Compound  Symmetry  System  Functional  Remark  Result
SnPtS4  Imma  (110) surface, 10.2 Å film  DFT-LDA  -  ionization potential 6.03 eV
YScN$_2$  Pmmn, orthorhombic  neutral O interstitial, simulation box of 32 atoms  r2SCAN meta-GGA  -  calculated maximum bandgap in the neighbourhood of the Fermi energy 0.534 eV; calculated HOMO-LUMO gap 0.534 eV
ordered Zr$_{0.5}$Ti$_{0.5}$S$_3$  -  two-dimensional crystal  HSE06 hybrid DFT  doubtful  electron affinity (EA) 4.77 eV
BiSb$_3$S$_2$Te$_4$  Cm, monoclinic  Pb replacing Sb (site 3 of 3), 1/9 substitution  PBE+D3(BJ)  doubtful  M$_{tot}$ per cell 0.382 Bohr magnetons; maximum local spin moment 0.023 Bohr magnetons